First-principles data

## monoclinic HfSeS (space group P2_1/m), at 600 K
r2SCAN+rVV10 results
frequency ω at which the normalized cumulative κ_L reaches 50%: 41 1/cm
frequency ω at which the normalized cumulative κ_L reaches 90%: 104 1/cm

## monoclinic AgFeO2 (space group C2/c), at 600 K
r2SCAN+U results
frequency ω at which the normalized cumulative κ_L reaches 50%: 105 1/cm
frequency ω at which the normalized cumulative κ_L reaches 90%: 269 1/cm

## rhombohedral YInSe3 (space group R3m), at 600 K
r2SCAN+rVV10 results
frequency ω at which the normalized cumulative κ_L reaches 50%: 44 1/cm
frequency ω at which the normalized cumulative κ_L reaches 90%: 74 1/cm

## rhombohedral Sr4NiO6 (space group R-3c), at 300 K
r2SCAN+U results
frequency ω at which the normalized cumulative κ_L reaches 50%: 60 1/cm
frequency ω at which the normalized cumulative κ_L reaches 90%: 191 1/cm

## rhombohedral Ca3RuO6 (space group R-3), at 600 K
DFT-r2SCAN results
frequency ω at which the normalized cumulative κ_L reaches 50%: 67 1/cm
frequency ω at which the normalized cumulative κ_L reaches 90%: 173 1/cm

## hexagonal Pr3WO6Cl3 (space group P6_3/m), at 600 K
DFT-r2SCAN results
frequency ω at which the normalized cumulative κ_L reaches 50%: 52 1/cm
frequency ω at which the normalized cumulative κ_L reaches 90%: 278 1/cm

## SnVO(PO4) (space group P-1), at 300 K
r2SCAN+U results
frequency ω at which the normalized cumulative κ_L reaches 50%: 52 1/cm
frequency ω at which the normalized cumulative κ_L reaches 90%: 345 1/cm

## monoclinic Y2RuO6 (space group P2_1/c), at 300 K
DFT-r2SCAN results
frequency ω at which the normalized cumulative κ_L reaches 50%: 49 1/cm
frequency ω at which the normalized cumulative κ_L reaches 90%: 150 1/cm